DFT results

amorphous phase of In-Ga-Zn-O with 1:1:2 cation stoichiometry, H atom (neighbours Zn at 1.75 Å (which has 3 O), In at 1.90 Å (4 O), Zn at 1.98 Å (3 O); nearest O at 2.57 and 2.78 Å) at an O vacancy holding two H (charge +2; as one H on metal and a hydroxyl; the missing O was bonded to 1 In and 3 Zn; nearest metals Zn at 2.0 Å, Zn at 2.0 Å, In at 2.1 Å, Zn at 2.4 Å and Zn at 3.6 Å) by r2SCAN meta-GGA (remark: such values missed their lab check, which had only other elements; a learned potential made the glass) → quadrupolar coupling C_Q(²H) 0.041 MHz, η$_{Q}$ 0.72
gas-phase dissociative ionization e⁻ + SrCp2 → SrCp + Cp⁺ + 2 e⁻ by r2SCAN-D4//ωB97X-D3(BJ) (remark: not checked against measurements) → thermochemical reaction threshold ΔE(0 K) 11.88 eV
bare (0001) face of ruthenium, inhibitor layer of HCOOH (bound by HCOOH → CHO2* + ½ H2), 1.57 nm² cell by RPBE//r2SCAN+rVV10 (remark: r2SCAN+rVV10 missed its lab check on layers' densities and losses) → coverage-dependent reaction energy per added molecule (5.1 to 6.3 molecules per nm²) -0.35 eV, coverage-dependent reaction energy per added molecule (6.3 to 7 molecules per nm²) 0.08 eV, coverage-dependent reaction energy per added molecule (7 to 7.6 molecules per nm²) 0.49 eV, coverage-dependent reaction energy per added molecule (7.6 to 8.3 molecules per nm²) 1.29 eV
Mo(110) at a terrace loading of 0.9 O/nm², etch step *Mo + *O → MoO(g) (the Mo is an adatom, and takes O from the terrace), 1.12 nm² cell by RPBE//r2SCAN+rVV10 (remark: not checked against measurements; a higher saddle may lie on the way) → kinetic barrier 0.94 eV, activation energy of the reverse reaction, measured from the adsorbed products 0.45 eV
gaseous tris(methylcyclopentadienyl)scandium (Sc(MeCp)3), C atom (bonded to H, 2 C and Sc; C-C 1.41 to 1.42 Å, C-Sc 2.50 Å; one of 6 alike), isolated molecule by PBEsol ΔSCF on r2SCAN+rVV10 geometries (remark: its lab check passed, but lacked some of these elements) → E$_{B}$(C 1s) (E$_{vac}$ = 0, calibrated to one experimental line) 289.48 eV, C 1s chemical shift referenced to the carbon atom bonded to 4 H in the free CH$_{4}$ molecule -1.36 eV
F_O defect in a-In-Ga-Zn-O with a cation ratio of In:Ga:Zn = 1:1:4, charge +1, as a fluoride ion, with F bonded to Zn at 2.10 Å, Zn at 2.20 Å, Zn at 2.29 Å, Zn at 2.42 Å by r2SCAN meta-GGA (remark: a learned potential made the glass) → highest local vibrational mode frequency of the defect (harmonic, frozen host) 262 cm-1, Bader partial charge on that fluorine -0.81 e
α-cristobalite SiO2(101) with 4.9 single silanols per nm², etch step (*O)3GeF + H2O(g) → (*O)2GeF(OH) + *OH (H2O breaking the Ge-O back bond; Ge in place of the reacting Si atom), 1.63 nm² cell by rev-vdW-DF2//r2SCAN+rVV10 (remark: not checked against measurements) → ΔE$_{ads}$ prior to reaction (< 0 when bound) -0.66 eV, reaction energy from separated reactants to product -0.03 eV, reaction energy ΔE at the best site identified (product minus isolated reactants) -0.21 eV
12.5 cation% Si-substituted m-phase ZrO$_{2}$ (P21/c) with sequential dopant filling of contiguous cation layers stacked along the a direction of the polar phase, stress-free, Zr28Si4O64 cell by r2SCAN+rVV10 (remark: not checked against measurements) → energy relative to the polar orthorhombic Pca2_1 phase -15.2 meV per formula unit
InGaZnO$_{4}$ in the amorphous phase, O atom (neighbours Ga at 1.86 Å (which has 4 O), Ga at 1.90 Å (4 O), Ga at 2.00 Å (5 O)), defect-free, quenched sample 4, 1 eV broadening, energy scale calibrated to ZnO's measured peak by r2SCAN with half a core hole (remark: not checked against measurements; a learned potential made the glass) → peak absorption cross section at the oxygen K edge (1st peak out of 2) 1.12 Mb, maximum cross-section σ$_{max}$ of O K-edge absorption peak 2 of 2 1.11 Mb
gaseous triethoxoaluminium (Al(OEt)3), C atom (bonded to 2 H, O and C; one of 3 alike), isolated molecule by r2SCAN+rVV10 → length of the shortest carbon–hydrogen bond 1.09 angstrom, longest C–H bond 1.10 angstrom, d(C–O) 1.41 angstrom, C–C bond length 1.52 angstrom
clean NiSi(010) (Pnma setting, b the shortest axis), surface Si atom (bonded to 6 Ni, and to Ti of the adsorbate; 1.4 Å below the adsorbate-free surface's top heavy atom) beside reacted TiCl4 (split into Cl3Ti (on Ni and Si) and Cl (on Si)), coverage 0.89 per nm² by PBEsol ΔSCF on r2SCAN+rVV10 geometries (remark: its lab check passed, but had no case like this; the thin slab distorts; the surface is metastable, as it has a lower form; other products may be lower) → E$_{B}$(Si 2p3/2) (E$_{F}$ = 0, calibrated to one experimental line) 99.53 eV, Si 2p3/2 CLS relative to the substrate component -0.23 eV
gas-phase dissociative electron attachment e⁻ + GeH2(iPr) → GeH2 + iPr⁻ by B2GP-PLYP-D3(BJ)//ωB97X-D3(BJ) (remark: not checked against measurements) → thermochemical reaction threshold ΔE(0 K) 2.26 eV
gaseous TaF4(OtBu) by PBE0-D3(BJ) → shortest Ta–F bond distance between the central atom and a ligand 1.864 angstrom, d$_{max}$(Ta-F), center to ligand 1.882 angstrom, coordination bond length Ta-O, central atom to ligand 1.819 angstrom, IAO charge on the central Ta 2.15 e, net atomic charge of the central tantalum atom by Bader partitioning 3.19 e
adsorbed NH on the Si-terminated (112) surface of tetragonal MoSi$_{2}$, 1.24 nm² cell by rev-vdW-DF2 (remark: not checked against measurements; the surface itself rearranges; at best metastable in rev-vdW-DF2; a forced packing, past saturation) → average formation energy per adsorbed species at 17.7 per square nanometre, relative to NH$_{3}$ and H$_{2}$ in the gas phase 0.09 eV, average formation energy per adsorbed species at 19.4 per square nanometre, relative to NH$_{3}$ and H$_{2}$ in the gas phase 0.40 eV
wurtzite GaN [P63mc], Ga on N's site, charge +2, spin 1, about C3v symmetry, nucleus: Ga with 4 N at 1.92 to 1.95 Å, 5.01 Å from the atom with the most spin, mean of 6 alike by DD-PBE0 on HSE06 geometries (remark: the isotropic part lacks core polarization) → ⁶⁹Ga isotropic hyperfine coupling 14.7 MHz, b(⁶⁹Ga) (axial hf term, A∥ = a + 2b) 1.89 MHz
reaction IrH(PF3)4(g) + 1/2 Si2H6(g) → IrSi(s) + 4 PF3(g) + 2 H2(g) by ωB97M(2) with measured sublimation enthalpies and rev-vdW-DF2's formation energy of the solid (remark: the same calculation in ωB97M-V missed its lab check) → enthalpy change of the reaction at 298 K 1.47 eV
(0001)-oriented wurtzite Al$_{0.67}$Sc$_{0.33}$N between shorted (111)-oriented platinum electrodes, 8 cation planes thick, ordered alloy with zigzag chains of the rarer cation, fcc Pt strained to fit the film, abrupt single-domain model, with 1/3 N removed for each outermost cation at its top interface, polarized away from the top interface, at the interface that the polarization points away from by r2SCAN+rVV10 (remark: not checked against measurements) → N$_{contacts}$/A for Sc(film)–Pt(electrode) 21.7 per nm², closest Sc(film)···Pt(electrode) contact 2.58 angstrom, average Sc(film)–Pt(electrode) contact distance 3.31 angstrom
CH$_{3}$N(CH)CH$_{2}$CN(CH$_{3}$)CH$_{3}$* → CH$_{3}$N(C)CH$_{2}$CN(CH$_{3}$)CH$_{3}$* + H* on Ni(111) by RPBE//rev-vdW-DF2 (remark: not checked against measurements) → reaction energy at infinite separation of the adsorbed species -0.57 eV
bilayer of α-In2Se3-type Ga2Se3 (fourfold side down) in AbBcA CbBaC stacking, sites lettered from the bottom, anions in capitals by rev-vdW-DF2 with spin-orbit coupling (remark: not checked against measurements; rough, as the gap is nearly or fully closed) → theoretical electronic band gap 0.03 eV
Sc_Al–Sc_Al pair at the 180° (10$\bar{1}$0) domain wall in wurtzite AlN, the zigzag inversion boundary IDB*, charge 0, defect at (0.333, 0.667, 0) and (-0.667, -0.333, 0) of the non-polar parent's cell, one defect per 185 Å² of wall by LDA on r2SCAN+rVV10 geometries (remark: not checked against measurements) → binding energy of the defect to the domain wall, positive for attraction 0.089 eV, magnitude of ΔE between the domains on either side of the wall 0.000 eV
monolayer Ga$_{2}$S$_{3}$ in the α-In$_{2}$Se$_{3}$ structure, at +1% biaxial strain, relaxed from a polar start, fourfold metal below and sixfold above by PBEsol with spin-orbit coupling (remark: not checked against measurements) → vacuum-aligned VBM (top-side vacuum, at fractional distance 0.31 from Γ to M) -6.848 eV, Γ-valley conduction band edge E$_{c}$ relative to the vacuum level on the upper side -5.187 eV
diamond cubic Si [Fd-3m], interstitial Ti, charge +2, spin 1, about C3v symmetry, nucleus: Si with 4 Si at 2.34 to 2.47 Å and 1 Ti at 2.48 Å, 2.48 Å from the atom with the most spin, mean of 3 alike by HSE06 hybrid DFT (remark: the isotropic part lacks core polarization) → ²⁹Si HFC A$_{xx}$ (principal value of smallest magnitude) 15.5 MHz, intermediate-magnitude principal value of the ²⁹Si hyperfine tensor 17.9 MHz, ²⁹Si A-tensor eigenvalue of greatest magnitude 18.3 MHz
short-circuited capacitor of tetragonal P4mm BaTiO$_{3}$(001) with Rh-terminated RhAl(001) electrodes, 17 cation planes thick, ending in BaO, CsCl-type RhAl strained to fit the film, abrupt single-domain model by r2SCAN+rVV10 (remark: not checked against measurements) → mean bulk cation–anion polar displacement along the out-of-plane direction 0.14 angstrom
gas-phase addition MoO2(acac)2 + SiH4 → MoH(O)(SiH3O)(acac)2, acac: acetylacetonate by ωB97X-D3(BJ) → Hirshfeld charge at the Mo center of the product 0.87 e, Hirshfeld charge at the Si center of the product 0.34 e
dissociation of an isolated GaHF molecule into GaH and F⁻ upon capture of a free electron by ωB97M-V//ωB97X-D3(BJ) (remark: not checked against measurements) → thermochemical reaction threshold ΔE(0 K) 0.62 eV
dissociation of an isolated ZrOI molecule into ZrI and O⁻ upon capture of a free electron by ωB97M-V//ωB97X-D3(BJ) (remark: not checked against measurements; unsure, as CCSD(T) disagrees; a ground state's spin is unsure) → thermochemical reaction threshold ΔE(0 K) 6.32 eV
rutile-phase TiO$_{2}$, (100) film strained 25% of the way to the lattice of RhO2, space group Pnnm, the ideal rutile cell's axes by PBEsol on r2SCAN+rVV10 geometries (remark: not checked against measurements) → ⟨Z*$_{aa}$⟩ of Ti 6.39 e, average Born effective charge of Ti along the b axis 6.35 e, mean cc component of the Born effective charge tensor of Ti 7.63 e, ⟨Z*$_{aa}$⟩ of O -3.19 e, average Born effective charge of O along the b axis -3.18 e, mean cc component of the Born effective charge tensor of O -3.82 e
polar orthorhombic (Pca21) Hf0.5Zr0.5O2 with Y on 3.12% of the cation sites, Ga on 3.12% of the cation sites and compensating vacancies on 1.56% of the O sites, stress-free, one quasi-random Hf15Zr15YGaO63 cell by DFT (PBEsol) (remark: not checked against measurements) → theoretical electronic band gap (counting any defect levels) 3.53 eV
hydroxylated m-HfO$_{2}$($\bar{1}$11) slab with 2.3 singly coordinated and 2.3 bridge-bonded OH groups per nm² of surface, Si atom (bonded to 2 N and 2 C) of intact adsorbed SiMe2(NMe2)2, coverage 0.76 per nm² by HSE06 ΔSCF on r2SCAN+rVV10 geometries (remark: its lab check passed, but had no case like this) → silicon 2p3/2 ionisation energy referred to the adsorbate-free surface's vacuum level after calibration against a single measured line 106.30 eV
gas-phase dissociative electron attachment e⁻ + Hacnac → CH3NHC(CH)CH3⁻ + CH3CO, parent molecule: 4-methylamino-3-penten-2-one by CCSD(T)//ωB97X-D3(BJ) (remark: not checked against measurements) → thermochemical reaction threshold ΔE(0 K) 3.70 eV
Cl⁻ + In(AsH$_{3}$)⁺ ion-pair channel of gas-phase InCl(AsH$_{3}$) under electron impact by r2SCAN-D4//ωB97X-D3(BJ) (remark: not checked against measurements) → thermochemical reaction threshold ΔE(0 K) 6.28 eV
bare Cu(111), Cl atom (in Al2Cl5; bonded to Al; one of 2 alike) of reacted Al2Cl6 (split into Al2Cl5 (on Cu) and Cl (on Cu)), coverage 1.14 per nm² by r2SCAN ΔSCF on r2SCAN+rVV10 geometries (remark: not checked against measurements; other products may be lower) → Cl 2p3/2 XPS chemical shift referenced to Cl bonded to Al in the free Al$_{2}$Cl$_{6}$ molecule after addition of the adsorbate-free surface's work function -2.80 eV, Cl 2p3/2 BE shift, initial-state part (adsorbate-free surface WF added, reference: Cl bonded to Al in gas-phase Al$_{2}$Cl$_{6}$) -0.10 eV, final-state effect on the Cl 2p3/2 core-electron binding energy shift from Cl bonded to Al in gaseous Al$_{2}$Cl$_{6}$, with energy scales aligned by adding the adsorbate-free surface's work function -2.70 eV